{"compound": "Ge₃Ni₂Zn", "space_group": "C222₁, no. 20", "method": "r²SCAN", "incompressibility [GPa]": 131}
{"compound": "UO2(SO4)", "space_group": "C2/m", "method": "HSE", "calculated band gap [eV]": 4.74}
{"compound": "CsGaHf₂Si₉Te₂Ti₄", "space_group": "Pmm2, no. 25", "method": "r2SCAN+rVV10", "ρ_calc [g cm⁻³]": 6.16, "energy relative to competing phases [meV atom⁻¹]": 75, "cohesion energy [eV per atom]": 5.14, "D(E_F) [per eV per atom]": 0.21}
{"compound": "GeMgO₈V₂", "space_group": "P1, no. 1", "method": "HSE", "volume per atom [A^3/atom]": 12.6}
{"compound": "Al₂LiRh", "space_group": "Cmme, no. 67", "method": "GGA-PBEsol", "incompressibility [GPa]": 125}
{"compound": "KMoO₃", "space_group": "Cmcm, no. 63", "method": "r²SCAN", "shear modulus [GPa]": 86, "elastic modulus (E) [GPa]": 218}
{"compound": "Lu2Si2O7", "space_group": "C2/m", "method": "r²SCAN", "self-trapping energy E_ST of a hole [eV]": 0.83, "position of the hole polaron level relative to the valence band edge [eV]": 2.26, "O-centered hole polaron level depth [eV]": 2.26}
{"compound": "Al₂C₃Nb₄", "space_group": "P6₃/mmc, no. 194", "method": "r²SCAN", "enthalpy of formation [eV per atom]": -0.55}
{"compound": "O₄SeTe", "space_group": "P2₁, no. 4", "method": "optB88-vdW", "magnetization M [μB/atom]": 0.00}
{"compound": "AlHgO₆ScSi (111̄)", "space_group": "C2, no. 5", "method": "r²SCAN", "remark": "may be polar", "E_surf [J m⁻²]": 1.06}
{"compound": "As₅CaGe₂Ni₉Rh₃", "space_group": "Pm, no. 6", "method": "r²SCAN", "ρ_calc [g cm⁻³]": 8.19, "energy relative to competing phases [meV atom⁻¹]": 44, "cohesion energy [eV per atom]": 4.54, "D(E_F) [per eV per atom]": 0.56}
{"compound": "Ba₃O₉Ru₂Sr", "space_group": "P6₃/mmc, no. 194", "method": "r²SCAN", "ρ_calc [g cm⁻³]": 5.98, "energy relative to competing phases [meV atom⁻¹]": -37, "cohesion energy [eV per atom]": 5.37}
{"compound": "FeRu₂Te₃Zr₃ (010)", "space_group": "Imm2, no. 44", "method": "HSE06, as a correction to r2SCAN+rVV10", "HSE06 E_vac − E_VBM at the most stable surface [eV]": 3.96, "electron affinity (EA) from the HSE06 hybrid functional [eV]": 2.09}
{"compound": "alpha-cristobalite GeO2", "space_group": "P41212", "system": "(100) surface", "method": "r²SCAN", "E_surf [J m⁻²]": 1.19}
{"compound": "N₁₂Sc₃WZr₈ (001)", "space_group": "C2/m, no. 12", "method": "r²SCAN", "work function φ [eV]": 2.12}
{"compound": "K3Au", "space_group": "Cmcm", "system": "orbitals: Au K", "method": "r2SCAN+rVV10", "IP of the freestanding monolayer [eV]": 2.55, "vacuum potential step across an isolated monolayer [eV]": 0.00, "calculated ΔE_g (free-standing 1L − bulk) [eV]": 0.00, "total magnetic moment per area of an isolated single layer [μB per nm²]": 3.8, "energy cost of exfoliation per unit area (ΔE_exf) [meV Å⁻²]": 24.7}
{"compound": "AlAuPt₂", "space_group": "P4/mmm, no. 123", "method": "r²SCAN", "incompressibility [GPa]": 199}
{"compound": "Ce₂S₇Si₂", "space_group": "P1̄, no. 2", "method": "HSE", "calculated band gap [eV]": 3.24}
{"compound": "orthorhombic AgAlO₂ (100)", "system": "slab: large", "method": "the study of adsorption in HSE06+D4 (starting from r2SCAN's structures)", "HSE06-D4 adsorption energy of N₂ [eV]": -0.42}
{"compound": "BeGeN₂", "space_group": "Pmc2₁, no. 26", "method": "r²SCAN", "magnetization M [μB/atom]": 0.00}
{"compound": "CdP₁₆Zn₇", "space_group": "Pc, no. 7", "method": "r2SCAN+rVV10", "calculated band gap [eV]": 1.49}
{"compound": "Ag₂GeMgO₄", "space_group": "Pc, no. 7", "method": "HSE", "calculated smallest direct gap [eV]": 2.31, "calculated band gap with SOC [eV]": 2.11}
{"compound": "GaO₄₈Si₂₂V", "space_group": "C2, no. 5", "method": "r²SCAN", "volume per atom [A^3/atom]": 12.8}
{"compound": "Ba₂₄FO₃₁TcZr₃", "space_group": "P4mm, no. 99", "method": "r²SCAN", "magnetization M [μB/atom]": 0.03}